Computed values

r²SCAN+rVV10 predicts that an N atom (bonded to 2 C and Al, and to Si of the surface) of intact adsorbed Al(NMe2)3 on a-SiO2 (4.1 OH/nm²) (surface coverage 0.69 nm⁻²) (remark: one small patch, and a learned potential made the glass; the surface is metastable, as it has a lower form; at best metastable, as a reacted form is lower) has a bond distance R(N–C) of 1.48 Å, a bond distance R(N–Al) of 1.91 Å, a N(adsorbate)-Si(surface) bond distance of 2.07 Å and a height along the surface normal, measured from the adsorbate-free slab's topmost heavy atom of 0.5 Å. PBEsol ΔSCF on r²SCAN+rVV10 geometries gives an O atom (in C3H6O2; bonded to C, and to Si of the surface) of reacted EtCOOH (inserted into a surface Si-Si bond) on Si(100)-(2×1), with one Cl on each dimer atom (coverage 0.85 per nm²) (remark: not checked against measurements; other products may be lower) a core-level O 1s binding-energy shift (relative to O bonded to C in gaseous EtCOOH) of -0.91 eV. r²SCAN+rVV10 predicts that a Pbcn Hf0.5Zr0.5O2 (010) slab in vacuum (4 cation layers) (indices based on a 4.9 × 5.7 × 5.2 Å unit cell, layered Hf/Zr ordering, bare surfaces) (remark: not checked against measurements; the k-mesh can miss a band edge) has an electron affinity Eea of the termination with the higher vacuum energy, using the bulk conduction band edge of 2.78 eV and an electron affinity measured from the bulk EC to the lower of the two surface vacuum levels of 2.62 eV. HSE06 on r²SCAN geometries gives an O atom (bonded to 1 In and 2 Ga at 1.84 to 2.23 Å) in underdense amorphous InGaZnO4 of density 5.53 g/cm³ (quenched sample no. 1, free of defects) (remark: such values missed their lab check; a learned potential made the glass) a NQCC C_Q for ¹⁷O of 5.35 MHz. DFT (PBEsol) gives Gd-doped polar orthorhombic Hf0.5Zr0.5O2 (Pca2₁) with Gd on 6.25% of cation sites and charge-compensating vacancies on 1.56% of O sites ((001) epitaxial film, +3% biaxial strain, alloy modeled by one Hf15Zr15Gd2O63 SQS) (remark: not checked against measurements) a mean static dielectric constant at fixed strain of 28.9, a clamped out-of-plane dielectric constant of the film (static) of 30.1, an orientationally averaged ε∞ of 5.23, a static dielectric constant along the long a axis at fixed strain of 22.9, a static relative permittivity εr along the b axis at constant strain of 33.9 and an ε33^S (static, polar axis c) of 30.1. HISS predicts that C on O's site next to interstitial H in monoclinic HfO2 (space group P21/c) (on the O site with 4 Hf neighbours at a mean 2.20 Å, net spin 1 μB at charge -2 and 0 μB at charge -3) (remark: one charge is never the lowest (negative U); the pair isn't bound at some charges; such values missed their lab check) has a luminescence band width at 0 K for capture of an electron by the defect with charge -2 of 0.51 eV. PBEsol (partly with r²SCAN force constants) + T-matrix and Boltzmann transport predicts that Na substituting for Ga (Na_Ga) in monoclinic gallium sesquioxide (octahedral Ga site, -2 charge state, free-carrier scattering neglected, directionally averaged) (remark: the same calculation in r2SCAN missed its lab check on dopants that give free carriers; the defect's scattering is probably a little low) has a defect concentration at which κ_latt(300 K) is 10% below its defect-free value of 8.1e+19 cm⁻³. ωB97X-D3(BJ) predicts that gaseous Hf(OtBu)3 (name: tris(tert-butoxo)hafnium) has a zero point energy (ZPE) of 10.277 eV.